diffusion of the Si vacancy along the coincidence interface of tetragonal MoSi2(110) with Ti(0001), near-coincidence match 4:9, rotated through 0.1°, Ti layer strained in plane by 2.8% and 2.5% | DFT-PBEsol (remark: the same calculation in r2SCAN missed its lab check; an idealized interface) | migration barrier in the easiest direction minus the bulk's, plus the segregation energy: 0.16 eV
diffusion of the Si vacancy along the coincidence interface of tetragonal MoSi2(110) with Ti-terminated TiN(111), lattices matched 4:9 by surface cells, in-plane rotation 0.1°, TiN lattice strained to fit by 0.9% and 0.6% | RPBE (remark: the same calculation in r2SCAN missed its lab check; an idealized interface) | migration barrier in the easiest direction minus the bulk's, plus the segregation energy: 0.14 eV